Hf2PtNi (Amm2)
functional: r2SCAN+rVV10
V/N: 17.3 Å³ per atom

Mg$_{5}$SSe$_{4}$ (I4/mmm, tetragonal)
functional: GGA-PBEsol
V/N: 19.7 Å³ per atom

SnWS$_{4}$ (P$\bar{6}$m2, hexagonal)
functional: r2SCAN+rVV10
remark: doubtful: it includes the strain energy of another functional's geometry
formation energy: -0.51 eV per atom

Na$_{4}$AgI$_{5}$ (Immm, orthorhombic)
functional: vdW-DF3-opt1
formation energy: -1.32 eV per atom

Cs$_{2}$HfCl$_{4}$Br$_{2}$ (I4/mmm, tetragonal)
functional: GGA-PBEsol
formation energy: -2.01 eV per atom

Cd$_{3}$Ga$_{3}$As$_{3}$SeS$_{2}$ (Cm, monoclinic)
functional: HSE06
formation energy: -0.60 eV per atom

RbTlHfF6 (P312)
functional: SCAN
V/N: 20.6 Å³ per atom

Mg2GeO4 (Fd-3m)
functional: HSE06
calculated E$_{g}$: 5.21 eV
experiment: Mg2GeO4 (spinel, Fd-3m): optical gap = 5.1 eV (film, spectroscopic ellipsometry)

KScMnCl6 (P312)
functional: MACE-MPA-0 (machine-learned potential)
remark: doubtful: it relaxed to a cell whose proportions differ from the given one's by over 8%; without LO-TO splitting
highest-frequency Γ mode without LO–TO splitting: 259 cm⁻¹

Ba2AuN (R3m)
functional: GGA-PBEsol
softest optical mode frequency at q = 0 (negative if unstable): 54.66 cm⁻¹

YScV$_{2}$O$_{8}$ (I$\bar{4}$, tetragonal)
functional: r²SCAN
remark: without LO-TO splitting
highest-frequency Γ mode without LO–TO splitting: 842 cm⁻¹

Rb$_{3}$Au$_{2}$I (Immm, orthorhombic)
functional: rev-vdW-DF2
V/N: 45.4 Å³ per atom

Fe$_{7}$Pd (R$\bar{3}$m, rhombohedral)
functional: SevenNet-l3i5 (machine-learned potential)
remark: without LO-TO splitting
highest-frequency Γ mode without LO–TO splitting: 289 cm⁻¹

Sr$_{2}$CuO$_{2}$Se (P4/mmm, tetragonal)
functional: LDA
calculated E$_{g}$: 0.00 eV

Ti$_{3}$SiC (Pm$\bar{3}$m, cubic)
functional: HSE06
calculated E$_{g}$: 0.00 eV

PtMn (Pm$\bar{3}$m, cubic)
functional: MACE-MPA-0 (machine-learned potential)
remark: not the ground state; without LO-TO splitting
highest-frequency Γ mode without LO–TO splitting: 187 cm⁻¹